Simulation summary

Q: What does BEEF-vdW give for the point defect Au_Sn in ilmenite-type O3SnZn (1 out of 8)?
A: The total magnetization of the cell is 0.999 μB and the largest atomic spin magnetic moment is 0.334 μB.

Q: What does HSE06 give for Ti6In2N (P4/mmm)?
A: The C33 is 174.0 GPa, the C44 is 80.45 GPa and the Poisson's ratio νH in the Hill approximation is 0.324.